DFT results

orthorhombic ordered LaMg$_{3.5}$Cd$_{0.5}$ (C222) by PBEsol (remark: doubtful: the cell and its end members may not have kept one structure) -> energy of mixing from LaCd4 and LaMg4 in the I4/mmm structure -10.20 meV/atom